Formula; Space group; System; Theory; Result
La6Rh5; P-31c; (0001) surface; r2SCAN meta-GGA; γ_surf 0.88 J/m²
KCa2Nb3O10; P21; -; r2SCAN meta-GGA; "ρ 4.21 g/cc; crystal binding energy relative to isolated atoms 6.35 eV atom⁻¹"